DFT results

a-In–Ga–Zn–O with cation ratio In:Ga:Zn = 2:1:3, In atom (with a share of the trapped electrons; neighbours O at 2.16, 2.17 and 2.19 Å; nearest metal Zn at 2.62 Å; 4.66 Å from the defect) at interstitial H (charge -1; as a hydroxyl; nearest metals Zn at 2.1 Å, Zn at 2.3 Å, Zn at 2.4 Å, In at 2.5 Å and In at 2.7 Å); r²SCAN (remark: not checked against measurements; a learned potential made the glass; the structure isn't a minimum in HSE06; metals trap two of the electrons, and in HSE06 such forms are almost never as stable as charge +1; includes a lasting rearrangement of the glass; without the cell's charged background, about 0.2 eV higher per unit of positive charge; with the core hole its sign may differ); initial-state contribution to the In 1s binding energy shift from the average over In atoms in the defect-free film 0.42 eV; initial-state In 1s core-level binding energy shift relative to the same atom in the defect-free structure 0.43 eV
amorphous In-Zn oxide (In:Zn = 2:1), In atom (bonded to 4 O; 2.57 Å from the defect) at interstitial H (charge +1; as a hydroxyl; nearest metals In at 2.6 Å, In at 2.6 Å, In at 2.6 Å, In at 2.7 Å and Zn at 2.8 Å); r²SCAN (remark: not checked against measurements; a learned potential made the glass; includes a lasting rearrangement of the glass; without the cell's charged background, about 0.2 eV higher per unit of positive charge; with the core hole its sign may differ); initial-state contribution to the In 1s binding energy shift from the average over In atoms in the defect-free film 0.61 eV; initial-state In 1s core-level binding energy shift relative to the same atom in the defect-free structure 0.04 eV
a-In–Ga–Zn–O with cation ratio In:Ga:Zn = 3:1:1, In atom (bonded to 4 O; 3.64 Å from the defect) at an O vacancy (charge 0; the missing O was bonded to 2 In and 2 Zn; nearest metals In at 1.6 Å, In at 1.8 Å, Zn at 2.3 Å, Zn at 2.5 Å and Zn at 3.2 Å); r²SCAN (remark: not checked against measurements; a learned potential made the glass; includes a lasting rearrangement of the glass; with the core hole its sign may differ); initial-state contribution to the In 1s binding energy shift from the average over In atoms in the defect-free film 0.59 eV; initial-state In 1s core-level binding energy shift relative to the same atom in the defect-free structure 0.15 eV